Computed values

PET-OMat-S (machine-learned potential) predicts that YSH (P63/mmc, No. 194) ((11-20) in-plane biaxial strain of -1%) (remark: without LO-TO splitting) has a highest zone-center phonon of 1200 cm-1. PBEsol gives Zn2PbSeTe2 (Cm, No. 8) (remark: without LO-TO splitting) a highest zone-center phonon of 220 cm-1.